Computed values

InSiSe3 in P-31m by r2SCAN + spin-orbit coupling => Seebeck coefficient at zero doping and 900 K with 1/τ(E) ∝ DOS(E) -667 μV/K